| Crystal | Space group | Case | Theory | Remark | Result |
|---|---|---|---|---|---|
| NiSi | Pnma | P trapped at a vacancy of Ni | RPBE on rescaled r²SCAN geometries | not checked against measurements | log10 of the vacancies per host atom needed to trap half of the P (100 °C) -24.3; log10 of the vacancies per host atom needed to trap half of the P (400 °C) -13.7; log10 of the vacancies per host atom needed to trap half of the P (800 °C) -8.9 |
| amorphous indium zinc oxide with an atomic In:Zn ratio of 5:1 | - | In atom (bonded to 5 O; to 6 O without the defect; 2.33 Å from the defect) at an O vacancy (charge 0; the missing O was bonded to 4 In; nearest metals In at 2.0 Å, In at 2.1 Å, In at 2.3 Å, In at 2.4 Å and In at 3.5 Å) | LAK on r²SCAN geometries | such values missed their lab check, which had only other elements; a learned potential made the glass; it may ionize in a larger cell | quadrupole coupling C_Q of ¹¹⁵In 208 MHz |
| a free-standing (101) film of 5 cation layers cut from rutile (P42/mnm) GeO2 | - | bare | one-shot HSE06 on r²SCAN+rVV10 orbitals and geometries | not checked against measurements; the k-mesh can miss a band edge | ionisation energy (mean of both faces) 8.68 eV; electron affinity (mean of both faces) 5.30 eV; calculated band gap (counting any surface states) 3.4 eV |
| an O vacancy in amorphous In-Ga-Zn oxide (In:Ga:Zn = 2:1:1) | - | mean over sites | HSE06 + transition-state theory with r²SCAN prefactors | a learned potential made the glass; not checked against measurements | log10 of the lowest-barrier hop's rate per second (charge +2, the vacancy moves, at 100 °C) 4.5; log10 of the lowest-barrier hop's rate per second (charge +2, the vacancy moves, at 250 °C) 6.7; log10 of the lowest-barrier hop's rate per second (charge +2, the vacancy moves, at 400 °C) 8.1 |
| metal-insulator-metal stack of monoclinic (010) HfO<sub>2</sub> with (001) TiN electrodes and an additional oxygen dose of 3.7 × 10¹⁴ atoms/cm² | - | O atom (bonded to 1 Ti at 2.08 Å and 3 Hf at 2.19 to 2.25 Å; 2.8 Å from the defect's centre; 2.1 Å into the monoclinic HfO2(010) from the electrode's outer plane) at an O vacancy (2.0 Å into the monoclinic HfO2(010) from the electrode's outer plane) in a stack | PBEsol ΔSCF on r²SCAN geometries | atoms' shifts narrowly missed their lab check; one small model of the interface; includes a wider rearrangement of the stack; atoms move off their sites; the defect has rebonded away from its first site; the shift's zero is unsure by a few tenths of an eV | core-level O 1s binding-energy shift (relative to the mean line 3 to 5.5 Å from the metal in the monoclinic HfO2(010) without the defect) -0.14 eV; initial-state part of the O 1s shift (relative to the mean line 3 to 5.5 Å from the metal in the monoclinic HfO2(010) without the defect) 0.25 eV; final-state (screening) part of the O 1s shift (relative to the mean line 3 to 5.5 Å from the metal in the monoclinic HfO2(010) without the defect) -0.39 eV |
| wet-etch step in which aqueous HF<sub>2</sub>⁻ breaks the SiH<sub>2</sub>-Si bond on a Si(100)-like edge of the H-capped Si10 cage | - | associative attack at 1 molar etchant, with 3 more water molecules included explicitly | ωB97M-V/SMD//B3LYP-D4 | this method missed its lab check; no saddle was found, so a constrained structure stands in for it | Gibbs energy of the second transition state relative to the separated reactants (Si-Si breaks, 25 °C) 92.2 kJ/mol |
| clean (111) surface of copper | - | O atom (bonded to C; one of 4 alike) of intact adsorbed W(CO)6, surface concentration Γ = 1.14 nm⁻² | r²SCAN+rVV10 | at best metastable, as a reacted form is lower | bond length O-C 1.14 Å; height above the adsorbate-free surface's top heavy atom 5.2 Å |
| cluster of 2 Ta atoms on TiN(111) where the next N layer is replaced in full by O | - | putative global minimum, unreacted with the surface | RPBE | the same calculation in r2SCAN+rVV10 missed its lab check; rests on an intact structure that is metastable against reacting with the surface; an idealized termination | binding energy per atom against isolated adatoms (positive if bound) -0.94 eV; energy to detach one atom as an isolated adatom -1.88 eV; energy per atom relative to the bulk metal 3.14 eV; binding energy per atom against free atoms (positive if bound) 4.34 eV |
| gas-phase dissociative ionization e⁻ + Mn(MeCp)(CO)3 → Mn(MeCp)(CO)2 + CO⁺ + 2 e⁻ | - | - | B2GP-PLYP-D3(BJ)//ωB97X-D3(BJ) | this method's mean absolute error is over its lab check's limit; the double hybrid and the other functionals disagree; a ground state's spin is unsure; spin-contaminated | thermochemical threshold energy at 0 K 17.37 eV |
| clean InN(0001) 2x2, In adatom model | - | reaction GaCH3(g) → GaCH3* (adsorption of a growth species), surface cell area 1.30 nm² | r²SCAN+rVV10 | not checked against measurements | adsorption energy (negative if bound) -2.61 eV |
| reaction Ru(acac)3(g) + 3 chd(g) → Ru(s) + 9/2 cyclo[CH2CH2CH2CH2CHCH](g) + 6 CO(g) | - | acac: acetylacetonate, chd: 1,3-cyclohexadiene | ωB97M-V with measured sublimation enthalpies | this method missed its lab check | reaction enthalpy at 298 K 0.40 eV |
| LiRh<sub>2</sub>Ge | Fm-3m | after r2SCAN structural relaxation | LAK + Boltzmann transport with a constant mean free path | not checked against measurements | transverse orbital magnetoresistance Δρ/ρ (averaged over three axes, with field times mean free path at 100 T nm) 0.29 %; transverse orbital magnetoresistance Δρ/ρ (averaged over three axes, with field times mean free path at 1000 T nm) 14 %; longitudinal orbital magnetoresistance Δρ/ρ (averaged over three axes, with field times mean free path at 100 T nm) 0.082 %; longitudinal orbital magnetoresistance Δρ/ρ (averaged over three axes, with field times mean free path at 1000 T nm) 2.3 % |
| the aqueous cleavage of the Si-O bond of Si(OSiH3)2Cl-OSiH3 (a cluster model of SiO2) by acid hydrolysis with H3O⁺ | - | 3 further explicit waters, etchant at 1 mol/L, associative path | PBE0-D3(BJ)/SMD//B3LYP-D4 | this method missed its lab check; a lower path may exist; probably too high, as the hydronium must stay beside the bond | Gibbs energy barrier at 25 °C (largest rise from the reactants or any minimum reached first) 118.5 kJ/mol; log10 of the Eyring rate per bond in s⁻¹ (25 °C, 1 mol/L of etchant) -8.0 |
| gaseous bis(1-dimethylamino-2-methyl-2-propoxo)tin (Sn(dmamp)2) | - | N atom (bonded to 3 C and Sn; one of 2 alike), isolated gas-phase molecule | r²SCAN on r²SCAN+rVV10 geometries | - | Bader charge of N (ground state) -1.15 e; Bader charge of N (with the core hole, counting its charge) -1.15 e; range of the initial-state N 1s shifts over the like atoms (highest less lowest) 0.05 eV |
| 10-cation-layer free-standing (11-20) slab of hexagonal wurtzite ZnO (P63mc) | - | NH groups replacing surface oxygen one for one, 1 per 29 Å² on each face | r²SCAN+rVV10 | not checked against measurements | change from the bulk in the spacing between cation layers 1 and 2 (counted from the surface, mean of both faces) -17.1 %; change from the bulk in the spacing between cation layers 2 and 3 (counted from the surface, mean of both faces) 5.4 %; change from the bulk in the spacing between cation layers 3 and 4 (counted from the surface, mean of both faces) -2.6 %; change from the bulk in the spacing between cation layers 4 and 5 (counted from the surface, mean of both faces) 1.4 %; change from the bulk in the spacing between cation layers 5 and 6 (counted from the surface, mean of both faces) -1.2 % |
| WSi<sub>2</sub> | I4/mmm | - | DFT-r2SCAN | not checked against measurements | bulk ballistic conductance per area at 300 K (along [1-10]) 0.131 ×10¹⁵ S/m² |